First-principles data

formula, space group, system, theory, remark, result
Ag2HgGeS4, "I-42m, no. 121", antisite Hg on the Ag sublattice (Hg_Ag), r²SCAN with HSE06 band edges, -, (+1/0) level relative to the valence band maximum 1.22 eV; (+1/0) level's depth below the conduction band minimum 0.01 eV
(0001) Ir2Al5 surface, "P6_3/mmc, no. 194", "terminated by 3 Al, with Ir4Al3 beneath", DFT (r2SCAN), -, workfunction 3.87 eV
zinc-blende ZnSe, -, "Pt_i diffusion, neutral charge state", CCSD(T) embedded in RPA+, this method missed its lab check, three-dimensional diffusion barrier 0.71 eV
La3Ir0.5Sb0.5O7, "Cmcm, no. 63", randomly substituted solid solution, DFT (r2SCAN), -, ΔEf -3.01 eV per atom
theta-Al2O3, C2/m, vacancy of O next to interstitial H, hybrid DFT (HSE06), the atom fills the vacancy, metastable (+2/+1) level relative to the valence band maximum 0.16 eV; metastable (+2/+1) level's depth below the conduction band minimum 6.41 eV; metastable (+1/0) level relative to the valence band maximum 5.59 eV; metastable (+1/0) level's depth below the conduction band minimum 0.98 eV
(0001) Ba2ZnTeO6 surface, "R-3m, no. 166", "terminated by a half-occupied layer of Zn, with BaO3 beneath, from the bulk band edges", DFT (r2SCAN), -, valence band maximum below the vacuum level 4.06 eV
cristobalite-like GeSe2, "I-42d, no. 122", Se vacancy (V_Se), DD-RSH-CAM, -, (+2/0) level relative to the valence band maximum 0.62 eV; (+2/0) level's depth below the conduction band minimum 2.38 eV; (0/-1) level relative to the valence band maximum 1.90 eV; (0/-1) level's depth below the conduction band minimum 1.10 eV; (-1/-2) level relative to the valence band maximum 1.98 eV; (-1/-2) level's depth below the conduction band minimum 1.02 eV
Pt6B, C2/c, "(010) surface, ending in 4 Pt over 2 Pt", DFT (r2SCAN), -, workfunction 5.27 eV
PtF4, "Cmce, no. 64", -, hybrid DFT (HSE06), -, calculated 1L band gap 1.84 eV
diamond-cubic Ge, Fd-3m, C on Ge's site next to Si on Ge's site, DFT (r2SCAN), -, binding energy Eb (positive if bound) for (C_Ge-Si_Ge)^0 from C_Ge^0 + Si_Ge^0 0.12 eV
Sn(SCN)F, Pnma, "(010) surface, ending in Sn(SCN)F over Sn(SCN)F", r²SCAN+rVV10, -, directionally averaged tensile surface stress 0.0 N/m
Ga0.622In0.378Sb, F-43m, random alloy, r²SCAN+rVV10, -, heat of mixing 13.3 meV/atom; mixing enthalpy interaction parameter 0.114 eV per shared site; theoretical density 5.64 g cm⁻³; unit-cell volume increase over the Vegard value 0.0 %
(001) LaSb3O9 surface, "Cmcm, no. 63", "terminated by a half-occupied layer of LaO, with O beneath, from the bulk band edges", hybrid DFT (HSE06), -, EA 2.71 eV
(110) enargite-type Cu3PSe4 surface, -, "CuSe-terminated, with CuSe and Cu beneath", DFT (r2SCAN), -, surface energy γ 0.21 J/m2
LaAsO3, P21/m, "(11-1) surface, ending in O over AsO, from the bulk band edges", hybrid DFT (HSE06), -, valence band maximum below the vacuum level 6.07 eV
AlAs, -, "B migration by the interstitial mechanism, zinc-blende, charge -1", RPA+ on r²SCAN's orbitals, "r2SCAN's gap at that k-point is only 0.31 eV in one structure, and the RPA is unsure at small gaps", three-dimensional diffusion barrier 0.38 eV
Co0.5Rh1.5MnAl, "Fm-3m, no. 225", randomly substituted solid solution, DFT (r2SCAN), -, heat of mixing 11.2 meV/atom; mixing enthalpy interaction parameter 0.119 eV per shared site; net spin magnetization 1.11 μ_B/atom; theoretical density 8.41 g cm⁻³; unit-cell volume increase over the Vegard value 0.9 %
Nb5Se4, I4/m, dilute Al solute, DFT (r2SCAN), it replaces Se, solution energy referenced to the solute chemical potential at saturation 0.91 eV; misfit volume ΔV -0.2 Å³ per solute atom
Ga2S3, Imm2, "interstitial Ga, in the growth that favours it most", r²SCAN with HSE06 band edges, -, formation energy E_f of the defect with charge +3 for a Fermi level at the top of the valence band -1.06 eV; formation energy E_f of the defect with charge +2 for a Fermi level at the top of the valence band 0.16 eV; formation energy E_f of the defect with charge +1 for a Fermi level at the top of the valence band 1.09 eV; formation energy E_f of the defect with charge 0 for a Fermi level at the top of the valence band 3.28 eV; formation energy E_f of the defect with charge -1 for a Fermi level at the top of the valence band 4.99 eV; formation energy E_f of the defect with charge -2 for a Fermi level at the top of the valence band 8.03 eV
BaMn2P2, I4/mmm, "(103) surface, ending in Mn over P", DFT (r2SCAN), -, outward shift δz of outer Mn atoms with respect to mid-slab -0.15 Å
(10-1) CaY2Te2Se2 surface, "P2/m, no. 10", "terminated by a half-occupied layer of YSe2, with Te beneath", r²SCAN+rVV10, -, ESS − EV (filled surface states) 0.49 eV; directionally averaged tensile surface stress 0.7 N/m
(001) WRu3 surface, "Pmm2, no. 25", "Ru-terminated, with W beneath", DFT (r2SCAN), -, workfunction 4.78 eV
(100) olivine-type Ca2SiSe4 surface, -, "Ca-terminated, with 2 Se beneath, from the bulk band edges", hybrid DFT (HSE06), -, valence band maximum below the vacuum level 6.91 eV
(111) CrWO4 surface, "Cmmm, no. 65", "terminated by 2 O, with CrW beneath", r²SCAN+U, -, sphere-integrated magnetic moment of the topmost chromium atoms 2.42 μ_B; sphere-integrated magnetic moment of the topmost tungsten atoms 0.38 μ_B